Calculated properties

Q: What does PET-OMat-S (machine-learned potential) give for Y4AsP2Se in P2/m (-1.5% biaxial strain in the (001) plane)?
A: The mean atomic volume is 23 Å3/atom.

Task: estimate the HISS result for AgTeF$_6$ in Fm$\bar{3}$m (+1.6% biaxial strain in the (111) plane).
Answer: mean atomic volume 21 Å3/atom